{"formula": "WPt2Ni2", "sg": "C2/m", "case": "(110) surface, 9.5 Å film", "xc": "r2SCAN", "density of states within about 0.2 eV of the Fermi level [states/eV per atom]": 0.801}
{"formula": "Hf4O", "sg": "Fdd2", "case": "(110) surface, 14.9 Å film", "xc": "HSE06", "density of states within about 0.2 eV of the Fermi level [states/eV per atom]": 0.482}
{"formula": "URu2Si2", "sg": "No. 139", "xc": "PBEsol+SOC", "remark": "not the ground state", "density of states within about 0.2 eV of the Fermi level [states/eV per atom]": 1.140, "largest spin moment on one atom [μB]": 1.276, "largest orbital moment on one atom, in size [μB]": 1.977, "measured": "ordered moment 0.03 μB (for U, low temperature ordered moment)"}
{"formula": "Sr2Sb2Te", "sg": "I4/mmm", "case": "(100) surface, 6.4 Å film", "xc": "r2SCAN+SOC", "remark": "doubtful", "density of states within about 0.2 eV of the Fermi level [states/eV per atom]": 0.490}
{"formula": "Y6PSe3S2", "sg": "No. 12", "case": "(010) face, slab thickness = 5.9 Å", "xc": "r2SCAN+rVV10", "remark": "doubtful", "density of states within about 0.2 eV of the Fermi level [states/eV per atom]": 0.520}
{"formula": "SrPtZn", "sg": "No. 129", "case": "(100) face, slab thickness = 6.5 Å", "xc": "GAM", "density of states within about 0.2 eV of the Fermi level [states/eV per atom]": 0.287}
{"formula": "Pd2Ni2Zn3", "sg": "R-3m", "case": "(10-11) surface, 7.0 Å film", "xc": "PBEsol", "density of states within about 0.2 eV of the Fermi level [states/eV per atom]": 0.533}
{"formula": "IrCo2Ni2Al5", "sg": "No. 99", "case": "(110) face, slab thickness = 4.1 Å", "xc": "optB86b-vdW+SOC", "remark": "doubtful", "density of states within about 0.2 eV of the Fermi level [states/eV per atom]": 0.914}
{"formula": "Ta2Ge", "sg": "Pnma", "case": "(100) surface, 6.8 Å film", "xc": "PBEsol", "density of states within about 0.2 eV of the Fermi level [states/eV per atom]": 0.703}
{"formula": "MnPt3", "sg": "No. 194", "case": "(0001) face, slab thickness = 6.7 Å", "xc": "GAM", "density of states within about 0.2 eV of the Fermi level [states/eV per atom]": 0.935, "largest spin moment on one atom [μB]": 4.223}
{"formula": "Hf3Zn2", "sg": "No. 123", "case": "(101) face, slab thickness = 6.3 Å", "xc": "r2SCAN", "density of states within about 0.2 eV of the Fermi level [states/eV per atom]": 0.990}
{"formula": "Sb4Se3Te3", "sg": "Immm", "case": "(010) surface, 6.0 Å film", "xc": "r2SCAN", "remark": "doubtful", "density of states within about 0.2 eV of the Fermi level [states/eV per atom]": 0.413}
{"formula": "TaWCN", "sg": "No. 187", "xc": "PBEsol", "density of states within about 0.2 eV of the Fermi level [states/eV per atom]": 0.178, "shear modulus (Hill average) [GPa]": 246.5, "Young's modulus (Hill average) [GPa]": 604.9, "elastic constant C11 [GPa]": 664.4, "elastic constant C12 [GPa]": 237.0, "elastic constant C13 [GPa]": 170.7}
{"formula": "Hf6ZrTi2", "sg": "P6/mmm", "case": "(10-10) surface, 8.4 Å film", "xc": "r2SCAN", "density of states within about 0.2 eV of the Fermi level [states/eV per atom]": 0.934}
{"formula": "Gd2CCl", "sg": "No. 166", "case": "(11-20) face, slab thickness = 3.6 Å", "xc": "HSE06", "density of states within about 0.2 eV of the Fermi level [states/eV per atom]": 0.480, "spin polarisation near the Fermi level [%]": 88.47, "largest spin moment on one atom [μB]": 7.000}
{"formula": "Y5RuCu4", "sg": "No. 123", "case": "(101) face, slab thickness = 10.0 Å", "xc": "r2SCAN", "remark": "doubtful", "density of states within about 0.2 eV of the Fermi level [states/eV per atom]": 0.736}
{"formula": "Sc2CoAs", "sg": "No. 38", "case": "(010) face, slab thickness = 10.7 Å", "xc": "HSE06", "density of states within about 0.2 eV of the Fermi level [states/eV per atom]": 0.244, "spin polarisation near the Fermi level [%]": -63.91, "largest spin moment on one atom [μB]": 2.015}
{"formula": "LaIr2GaGe", "sg": "P4/nmm", "case": "(100) surface, 12.6 Å film", "xc": "r2SCAN+D3(BJ)", "density of states within about 0.2 eV of the Fermi level [states/eV per atom]": 0.511}
{"formula": "ScFe4As2", "sg": "No. 136", "case": "(100) face, slab thickness = 10.4 Å", "xc": "HSE06", "density of states within about 0.2 eV of the Fermi level [states/eV per atom]": 0.284, "spin polarisation near the Fermi level [%]": -36.75, "largest spin moment on one atom [μB]": 3.009}
{"formula": "Ti2Nb3N5", "sg": "No. 139", "xc": "r2SCAN", "density of states within about 0.2 eV of the Fermi level [states/eV per atom]": 0.421}
{"formula": "Co2Ni2GeSi3", "sg": "Fmm2", "case": "(110) surface, 8.8 Å film", "xc": "PBEsol", "density of states within about 0.2 eV of the Fermi level [states/eV per atom]": 0.610, "largest spin moment on one atom [μB]": 0.000}
{"formula": "Fe2RhAu", "sg": "No. 139", "case": "(100) face, slab thickness = 5.7 Å", "xc": "AM05", "density of states within about 0.2 eV of the Fermi level [states/eV per atom]": 0.832, "spin polarisation near the Fermi level [%]": -57.97, "largest spin moment on one atom [μB]": 3.138}
{"formula": "ScNbC2", "sg": "No. 194", "case": "(11-20) face, slab thickness = 4.8 Å", "xc": "HSE06", "density of states within about 0.2 eV of the Fermi level [states/eV per atom]": 0.334}
{"formula": "Ru2Pt3", "sg": "R-3m", "case": "(10-11) surface, 9.4 Å film", "xc": "r2SCAN", "density of states within about 0.2 eV of the Fermi level [states/eV per atom]": 1.268}
{"formula": "PtAuAgZn", "sg": "No. 99", "case": "(110) face, slab thickness = 8.1 Å", "xc": "HSE06", "remark": "doubtful", "density of states within about 0.2 eV of the Fermi level [states/eV per atom]": 0.272}
{"formula": "VO", "sg": "No. 129", "case": "(001) face, slab thickness = 17.9 Å", "xc": "WC", "density of states within about 0.2 eV of the Fermi level [states/eV per atom]": 0.770}
{"formula": "Ag8Cu", "sg": "No. 12", "xc": "PBEsol", "density of states within about 0.2 eV of the Fermi level [states/eV per atom]": 0.264}
{"formula": "UCoGe", "sg": "No. 62", "case": "(010) face, slab thickness = 8.7 Å", "xc": "PBEsol", "density of states within about 0.2 eV of the Fermi level [states/eV per atom]": 1.532, "spin polarisation near the Fermi level [%]": 55.03, "largest spin moment on one atom [μB]": 1.087}
{"formula": "W2CoPt", "sg": "I4/mmm", "xc": "r2SCAN+rVV10", "density of states within about 0.2 eV of the Fermi level [states/eV per atom]": 0.650, "mean Fermi velocity [10⁵ m/s]": 5.011}
{"formula": "Ti5Se4", "sg": "I4/m", "case": "(101) surface, 9.7 Å film", "xc": "LDA", "density of states within about 0.2 eV of the Fermi level [states/eV per atom]": 0.986}
{"formula": "LaZrCu", "sg": "Cmcm", "case": "(001) surface, 9.9 Å film", "xc": "SOGGA", "density of states within about 0.2 eV of the Fermi level [states/eV per atom]": 1.172}
{"formula": "Pd2Sn", "sg": "P-62m", "case": "(10-10) surface, 19.2 Å film", "xc": "HSE06", "density of states within about 0.2 eV of the Fermi level [states/eV per atom]": 0.237}